Calculated properties

| Compound | Symmetry | System | Theory | Remark | Result |
|---|---|---|---|---|---|
| monoclinic ZrO2 | P21/c | Nb on Zr's site next to Sc on Zr's site, charge +1, spin 1/2, about C1 symmetry, nucleus: O with 2 Zr at 2.05 Å and 1 Sc at 2.14 Å, 2.7 Å from the atom with the most spin | r²SCAN on HSE06 geometries | a lower, rearranged state exists; in a test radical the isotropic part was over 25% off the all-electron value | isotropic ¹⁷O HFCC -11.5 MHz; ¹⁷O dipolar hyperfine coupling T (A∥ = a_iso + 2T) -11.8 MHz |
| diamond-cubic Ge | Fd-3m | Bi on Ge's site next to interstitial F, at the measured lattice, charge 0, atom: F with 4 Ge at 1.94 to 2.51 Å, part of the defect | HSE06 ΔSCF on r²SCAN geometries | such values missed their lab check, which had only other elements; one k-point can split like atoms by about 0.3 eV | ΔEB(F 1s) relative to F_i (q = -1) 1.35 eV |
| Pt(PF3)* → Pt* + PF3* on the Pt(111) surface | - | - | rev-vdW-DF2 | - | dTS(Pt-P), breaking bond 2.64 Å; absolute value of the transition-state imaginary frequency, frozen slab 67 1/cm; Bader charge on the adsorbate in the transition state (net) 0.09 e; zero-point energy contribution to the forward activation barrier -0.02 eV |
| Al(Me-amd)(CH3)(ads) → Al(CH3)(ads) + Me-amd(ads) on Co(0001) | - | Me-amd: N,N'-dimethylacetamidinate | RPBE//rev-vdW-DF2 | this method puts whole depositions too far uphill | reaction energy at infinite separation of the adsorbed species 0.19 eV |
| the gas-phase protolysis Sc(Me-amd)Cp2 + HCOOH → Sc(Me-amd)(HCOO)Cp + CpH | - | Me-amd: N,N'-dimethylacetamidinate | ωB97X-D3(BJ) | - | S(products) − S(reactants) at 298 K and 1 bar 8.1 J/(mol K); ZPE correction to ΔH_rxn -3.9 kJ mol⁻¹ |
| elementary step CH3CH2OH(ad) → CH3CHOH(ad) + H(ad) on acac-modified Mo(110) (ligand density 2.3 nm⁻²) | - | 1.75 nm² cell, acac: acetylacetonate | harmonic transition-state theory on r²SCAN+rVV10//rev-vdW-DF2 | the same calculation in rev-vdW-DF2 missed its lab check on clean surfaces' barriers; the layer has a lower arrangement that the search missed; any barrier to entering the layer is left out | log10 of the reactive sticking probability at 300 °C, assuming no blocking by the layer -3.1 |
| monoclinic hafnium oxide | P21/c | nearest-neighbor V_{O}–In_{Hf} pair, ground-state configuration in each charge state | r2SCAN meta-GGA | not checked against measurements | transition level (+/−) above Ev 2.74 eV; pressure derivative of the (+1/-1) level position above the valence-band maximum -1 meV/GPa; d[EC − ε(+1/-1)]/dP 6 meV/GPa |
| dissociation of adsorbed CH2CCH into adsorbed CH2 and CHC on the Al-terminated NiAl(100) surface | - | - | r²SCAN+rVV10//rev-vdW-DF2 | not checked against measurements | reaction energy at infinite separation of the adsorbed species 0.31 eV |
| C at the asymmetric grain boundary (Σ75, 52.2°, (3 -4 0)/(2 -11 10)) in face-centered cubic Ir | - | lowest-energy configuration from the search, coverage 1.8 nm⁻² | PBEsol + SOC + Landauer transport | the same calculation in r2SCAN missed its lab check on pure metals' clean boundaries | ΔRA relative to the clean boundary 0.022 fΩ m²; RA product 0.634 fΩ m²; average electron reflection coefficient, incident from the (3 -4 0) grain 55.4 %; average electron reflection coefficient, incident from the (2 -11 10) grain 54.8 %; area-normalized Landauer conductance 0.8691 ×10¹⁵ S/m² |
| beta-silicon nitride | - | Pd_{Si} defect, charge -1, spin 3/2, about Cs symmetry, nucleus: Pd with 4 N at 1.95 to 2.03 Å, part of the defect and with the most spin | PBEsol on HSE06 geometries | the ground state is unsure | local spin population from Voronoi analysis 1.376 electrons |
| bare Cu(111) | - | reaction NH3 → NH2* + H* (dissociative adsorption), 0.88 nm² cell | r²SCAN+rVV10 | - | R(H-N) in the transition-state geometry, bond broken 1.57 Å; lower bound on the imaginary frequency of the transition state 1294 1/cm |
| Si-doped AlSb (F-43m, 6.25% of Sb sites substituted, 1.1×10²¹ cm⁻³) | - | neutral dopants in a periodic supercell, lattice constants fixed at the undoped r2SCAN+rVV10 values, without SOC | HSE06 on r²SCAN geometries | not checked against measurements | L-valley energy relative to the conduction band minimum in the undoped host 0.191 eV; doping-induced shift of the L valley relative to the conduction band edge 0.003 eV; Γ-valley energy relative to the conduction band minimum in the undoped host 0.524 eV; doping-induced shift of the Γ valley relative to the conduction band edge -0.001 eV |
| Sr-doped antipolar orthorhombic Pbca Hf0.5Zr0.5O2 with 3.12% Sr on the cation sites and 1.56% charge-compensating O vacancies on the O sites | - | on a (001) polar-phase template at +2% epitaxial strain, in its own energetically favored orientation, one Zr16Hf15SrO63 quasirandom configuration | r²SCAN+rVV10 | - | mean net Bader charge of Sr 1.61 e; mean net Bader charge of Hf 2.73 e; mean net Bader charge of Zr 2.68 e; mean net Bader charge of O -1.36 e |
| Si DB (3 C back-bonds) with P on the Si site, Al2O3/4H-SiC(0001) near-interface | - | distance from interface 1 0.9 Å, within 4H-SiC, (0001) Si-face in contact with Al2O3 | r2SCAN meta-GGA | one site in one model; not checked against measurements | passivation reaction energy (negative if exothermic) exchanging atoms with black P and Si (Fermi level at mid-gap of 4H-SiC) -0.28 eV |
| amorphous SiO2 with 4.1 F per nm² | - | C atom (bonded to 3 H and N; one of 3 alike) of intact adsorbed NMe3, coverage 0.69 per nm² | HSE06 ΔSCF on r²SCAN+rVV10 geometries | its lab check passed, but had no case like this; one small patch, and a learned potential made the glass; the surface is metastable, as it has a lower form | BE(C 1s) relative to E_vac of the surface prior to adsorption (single-line experimental calibration) 292.34 eV |
| SiH2CH3 adsorbed on Si-terminated IrSi(011) (axes b < a < c) precovered with 2.5 CH2CHCH2 per nm² | - | slab area 1.57 × 10⁻¹⁴ cm² per cell | rev-vdW-DF2 | - | nearest-neighbour Si_ads–Ir_surf distance 2.35 Å; nearest-neighbour H_ads–Ir_surf distance 1.70 Å; C–H bond length in the adsorbate 1.10 Å; C–Si bond length in the adsorbate 1.88 Å; largest Si-H bond length inside the adsorbate 1.78 Å |
| gaseous Mo(NMe2)2 | - | name: bis(dimethylamido)molybdenum | CCSD(T)//ωB97X-D3(BJ) | not checked against measurements | adiabatic ionization energy 5.80 eV; EA_vert 0.43 eV; adiabatic electron affinity (AEA) 0.58 eV; first VDE of the corresponding monoanion 0.56 eV |
| the aqueous reaction H2O + H16Ge10 (SMILES [GeH2]1[GeH]2[GeH2][GeH]3[GeH2][GeH]1[GeH2][GeH]([GeH2]2)[GeH2]3) → H18Ge10O (SMILES [OH][GeH2][GeH]1[GeH2][GeH]2[GeH2][GeH2][GeH2][GeH]([GeH2]1)[GeH2]2) | - | undissociated molecules at 1 mol/L in pure water, no explicit solvent | PBE0-D3(BJ)/SMD//B3LYP-D4 | checked against only a few measurements | ΔG at 25 °C 59.1 kJ mol⁻¹ |
| host Si-O bond close to the interface of an amorphous HfO2 film on amorphous SiO2 | - | 1.3 Å into the amorphous SiO2 from interface 1, total charge 0, reaction: among the atoms of Si-O + HCl, a step that breaks Cl-H and forms O-H and Si-Cl | HSE06 hybrid DFT | one path at one site in one model; not checked against measurements | energy difference between final and initial states, E_f − Ei 2.46 eV |
| GeSe with an amorphous structure | - | reaction Ge-Se + H2O → Ge-OH + H-Se of one molecule with one Ge-Se bond, one site chosen for a low TS energy: bond length 2.43 Å, Ge under attack bound to 2 Se and 2 Ge, departing Se bound to 2 Ge, ∠Ge–Se–Ge = 94° | rev-vdW-DF2 on r²SCAN+rVV10 geometries | not checked against measurements; a learned potential made the glass | pre-reaction complex (PRC) formation energy from the free gas molecule and the empty glass host -0.14 eV |
| bare TiO2(110) in the rutile structure | - | ordered monolayer of the amine C10H6F17N (R-NH2 → RNH2*, R = 1H,1H,2H,2H-perfluorodecyl), areal density 3.49 nm⁻², 2-molecule supercell | r²SCAN+rVV10 on rev-vdW-DF2 geometries | this kind of calculation missed its lab check; sensitive to the slab's thickness; such changes were mostly too negative | change in work function after coating, taken as the vacuum-level step with band bending neglected -0.77 eV |
| 3C-SiC (F-43m) with In on 3.7% of the C sites (1.8×10²¹ cm⁻³) | - | periodic array of neutral dopants, at the undoped r2SCAN lattice, no spin-orbit coupling | HSE06 on r²SCAN geometries | not checked against measurements; dopant states pin the Fermi level, so the carrier count is an estimate | doping-induced shift of the second-lowest level of the split valence band edge (majority spin) 1.946 eV |
| amorphous oxide of Ga and Zn in the atomic ratio 1:1 | - | O atom (of a hydroxyl; neighbours Zn at 2.05 Å (which has 4 O), Zn at 2.05 Å (4 O), Ga at 2.19 Å (5 O); H at 0.977 Å; 0.98 Å from the defect) at interstitial H (charge +1; as a hydroxyl; nearest metals Zn at 2.4 Å, Zn at 2.4 Å, Zn at 2.5 Å, Ga at 2.6 Å and Ga at 2.7 Å), 1 eV smearing, energy calibration from the experimental ZnO peak position | r²SCAN with a full core hole | such values missed their lab check; a learned potential made the glass; includes a lasting rearrangement of the glass | oxygen K-edge XAS onset (0.25 Mb cross-section threshold) 533.99 eV; E_centroid (O K-edge XAS, 528–548 eV) 539.14 eV; X-ray energy at which the O K-edge absorption has its only peak 537.2 eV |
| InN (space group P6_3mc) doped with 4.5×10²⁰ cm⁻³ of Ge replacing 1.39% of the In atoms | - | regularly spaced neutral dopants, constrained to the pristine r2SCAN cell, no SO coupling | LAK on r²SCAN geometries | the same calculation in HSE06 missed its lab check | computed doping-induced band gap change between the host-like band edges -0.018 eV |